First-principles data

rev-vdW-DF2 run on Ni2/H-Si(111), with one H on every top Si atom, most stable structure found, including reactions with the surface (remark: the same calculation in r2SCAN+rVV10 missed its lab check; it reacts with the surface, and a lower structure may well be missing) finished: E_form per atom (vs. bulk metal) = 1.05 eV
RPBE run on 6-atom Cu cluster on TiN(111), with a full layer of O in the places of the next N, and H on one O in three, most stable configuration found, no reaction with the surface (remark: the same calculation in r2SCAN+rVV10 missed its lab check; rests on an intact structure that is metastable against reacting with the surface; an idealized termination) finished: E_form per atom (vs. bulk metal) = 1.18 eV, E_b = (E_slab + n E_atom − E_cluster/slab)/n = 1.86 eV, fragmentation energy into adsorbed clusters of 4 and 2 atoms = 2.10 eV, fragmentation energy into adsorbed clusters of 3 and 3 atoms = 1.47 eV